Calculated properties

With r2SCAN+SOC, we obtain for Sc₂PtGa₃ in P3m1 a density of states N(E) averaged over approximately EF ± 0.2 eV of 0.518 states/eV per atom.
With rev-vdW-DF2, we obtain for CaTaIr in P4/nmm (at the lattice parameters of CaHfIr) a density of states N(E) averaged over approximately EF ± 0.2 eV of 0.642 states/eV per atom.
With optB88-vdW, we obtain for CaGe₂Ir₂ in I4/mmm a formation enthalpy of -0.51 eV atom⁻¹.
With GW (G₀W₀@HSE06), we obtain for La₂NbAsO₈ in I4̄m2 ((100)-plane biaxial strain: +2%, cell clamped out of plane) a calculated smallest valence-to-conduction band gap at the same k-point of 7.037 eV.
Calculations on YScAg₂ in Fm3̄m with DFT-PBEsol (remark: without LO-TO splitting) yield a highest optical phonon frequency at Γ of 180 cm-1.
With OFR2, we obtain for Sr₈RuIr₃ in Pm3̄m a density of states N(E) averaged over approximately EF ± 0.4 eV of 0.752 states/eV per atom.
Calculations on wurtzite mercuric sulfide with DFT-PBEsol (remark: doubtful) yield a c-axis lattice thermal conductivity at 300 K of 1.950 W m-1 K-1.
Calculations on La₂Ir₂Cu in Immm with DFT-PBEsol yield a density of states N(E) averaged over approximately EF ± 0.2 eV of 0.630 states/eV per atom, a polycrystalline shear modulus in the Voigt-Reuss-Hill approximation of 26.02 GPa, a modulus of elasticity (Hill average) of 72.76 GPa, a direction-averaged Drude plasma frequency of 4.181 eV, a ρ0λ averaged over transport directions of 14.23 10⁻¹⁶ Ω m² and a polycrystalline Poisson's ratio ν (Hill average) of 0.398.
Calculations on GeSi5C2 in Pmm2 (+2.4% uniaxial strain along [100]) with DFT-r2SCAN yield a density of states N(E) averaged over approximately EF ± 0.2 eV of 0.034 states/eV per atom, an energy difference ΔE with respect to the unstrained lattice of 6.002 meV per atom and a stress along the uniaxial loading direction (positive for tension) of 5.276 GPa.
Calculations on ordered BeHg₀.₅Zn₀.₅Se₂ in Cm (strained +5.4% in shear between [100] and [010]) with DFT-r2SCAN yield a mean nearest-neighbour (NN) spacing of 2.309 Å, a shortest Se nearest-neighbour distance of 2.194 Å and a maximum first-shell Se–neighbour separation r_max of 2.622 Å.
Calculations on TiMo3N4 in P-6m2 with r2SCAN-L yield a density of states N(E) averaged over approximately EF ± 0.2 eV of 0.460 states/eV per atom.
Calculations on BaIrGe in P4/nmm ((001) biaxial strain, ε = +1.5%) with DFT-PBEsol yield a density of states N(E) averaged over approximately EF ± 0.2 eV of 0.691 states/eV per atom and an average in-plane stress (tensile positive) of 1.507 GPa.
With DFT-r2SCAN, we obtain for KGeF₃ in P2₁/m a formation enthalpy of -2.63 eV atom⁻¹.
Calculations on Sr₃BrCl₅ in Amm2 with DD-RSH-CAM yield a calculated energy gap of 7.87 eV.
Calculations on EuFeGe₃ in I4mm with DFT-HSE06 yield a calculated energy gap of 0.00 eV.
With SevenNet-l3i5 (machine-learned potential), we obtain for LaRhIn₅ in P4/mmm a formation enthalpy of -0.49 eV atom⁻¹.
With DFT-PBEsol, we obtain for SrHSBr in P63mc (remark: doubtful: it relaxed to a cell whose proportions differ from the given one's by over 8%) an average volume per atom of 26.7 Å^3/atom.
With DFT-PBEsol, we obtain for 2H-YCuO₂ in P6₃/mmc ((0001) biaxial strain, ε = +0.5%) (remark: without LO-TO splitting) a highest optical phonon frequency at Γ of 729 cm-1.
With DFT-PBEsol, we obtain for ZrAg₅ in P6̄2m a formation enthalpy of -0.03 eV atom⁻¹.
Calculations on Ti₂W₂N₃ in I4/mmm with DFT-PBEsol yield a second-order elastic constant C33 of 772.6 GPa, a second-order elastic constant C44 of 138.6 GPa, a polycrystalline Poisson's ratio ν (Hill average) of 0.254, a vL (polycrystal) of 7.187 km s⁻¹, a transverse acoustic velocity vT in polycrystalline form of 4.126 km s⁻¹ and a θD from elastic constants of 623.1 K.
With PET-OMat-S (machine-learned potential), we obtain for BaAuInGe₂ in I4̄m2 (remark: without LO-TO splitting) a highest optical phonon frequency at Γ of 176 cm-1.
Calculations on LuSc2Co3C6 in C2 with DFT-r2SCAN yield a theoretical density of 6.628 g/cm³, a mean nearest-neighbour (NN) spacing of 1.781 Å, an a of 7.984 Å, a lattice constant b of 5.837 Å, a lattice parameter c of 5.531 Å and an interaxial angle β in the conventional cell of 93.09 deg.
With LAK, we obtain for ScTiCu₄SiAl in P4/mmm an average volume per atom of 14.0 Å^3/atom.
With DFT-r2SCAN, we obtain for VSiC2 in R3m (on the lattice of MoSiC2) a density of states N(E) averaged over approximately EF ± 0.2 eV of 0.544 states/eV per atom, an average vF of 2.346 10⁵ m/s, a direction-averaged Drude plasma frequency of 3.001 eV, an ωp (basal plane) of 2.946 eV, a bare c-axis plasma frequency ωp,c of 3.110 eV and a ρ0λ averaged over transport directions of 15.30 10⁻¹⁶ Ω m².